Within HSE06 hybrid DFT, the (001) monoclinic LaBrI2 surface in P21/m, No. 11 (22.5 Å thick film) is found to have a mean distance to the nearest neighbour of 3.195 Å, a distance between the film's outermost nuclei of 21.84 Å and a shortest distance between two atoms of 3.075 Å.
Within DFT (PBEsol), the (100) tetragonal USbSe surface in P4/nmm, No. 129 (6.1 Å thick film) is found to have a work function of 3.9 eV.
Within BLYP, a neutral Ti vacancy in MgTiCu4 in P4/mmm (24-atom cell) is found to have a density of states within about 0.4 eV of the Fermi level of 0.535 states/eV per atom, a spin polarisation near the Fermi level of 8.00 % and a largest spin moment on one atom of 0.510 μB.
Within r2SCAN meta-GGA, Ir5InGa4 in P4/mmm is found to have a density of states within about 0.2 eV of the Fermi level of 0.250 states/eV per atom.
the (110) tetragonal BeHgS2 surface in I-42d, No. 122 (7.7 Å thick film) was studied in WC (remark: doubtful: it includes the strain energy of another functional's geometry), where its surface energy equals 0.4 J/m².
Within MACE-MPA-0 (machine-learned potential), a neutral zinc-on-cobalt antisite defect (site 2 of 3) in orthorhombic Y4Co3Zn in Pmm2, No. 25 (32-atom simulation cell, with respect to the elemental phases) (remark: doubtful: it relaxed to a cell whose proportions differ from the given one's by over 8%) is found to have a formation energy of -0.4 eV.
orthorhombic BaPdSe2 in Cmcm, No. 63 was studied in r2SCAN meta-GGA, where its shear modulus (Hill average) equals 17.69 GPa, its Young's modulus (Hill average) equals 46.12 GPa, its Poisson's ratio (Hill average) equals 0.304, its longitudinal speed of sound in a polycrystal equals 3.290 km/s, its transverse speed of sound in a polycrystal equals 1.747 km/s and its elastic Debye temperature equals 189.7 K.
Within rev-vdW-DF2, trigonal V15PbAl8C8 in P3m1, No. 156 is found to have a density of states within about 0.4 eV of the Fermi level of 0.562 states/eV per atom.